(111) surface of silicon with one H atop every top-layer Si atom, etch step (*Si)2SiF2 + HF(g) + NH3(g) → (*Si)SiF3 + *SiH + NH3(g) (HF breaking the Si-Si back bond, with NH3 as the proton's relay; once the site has reacted with 1 HF), 1.15 nm² slab cell; r2SCAN+rVV10 (remark: not checked against measurements); co-adsorption energy of both molecules before reaction (negative if bound) -0.97 eV; reaction energy ΔE = E(separated products) − E(separated reactants) -1.24 eV; E(adsorbed products) − E(separated reactants) -1.46 eV; E_des(product) 0.22 eV
α-cristobalite SiO2(101) with 4.9 single silanols per nm², etch step (*O)3Si(OH) + HF(g) + H2O(g) → (*O)2SiF(OH) + *OH + H2O(g) (HF breaking the Si-O back bond, with H2O as the proton's relay), 1.63 nm² cell; ωB97M-V//r2SCAN+rVV10 (remark: not checked against measurements); co-adsorption energy of both molecules before reaction (negative if bound) -1.19 eV; reaction energy ΔE = E(separated products) − E(separated reactants) 0.02 eV; ΔE (separated reactants → separated products, best site) -0.46 eV; E(adsorbed products) − E(separated reactants) -0.46 eV
(0001) surface of β-Si3N4 terminated by NH2 (6.0 nm⁻²) and NH (6.0 nm⁻²), etch step (*N)2(*NH)Si(CH3) + HF(g) + H2O(g) → (*N)2(*NH)SiF + CH4(g) + H2O(g) (HF replacing CH3, with H2O as the proton's relay), A_cell = 1.50 nm²; r2SCAN+rVV10 (remark: not checked against measurements); co-adsorption energy of the two reactant molecules (negative if bound) -1.35 eV; reaction energy ΔE_r (free reactants → free products) -1.86 eV; final-state energy relative to the separated reactants (products still adsorbed) -2.34 eV; ΔE_des for removal of both gas-phase products 0.49 eV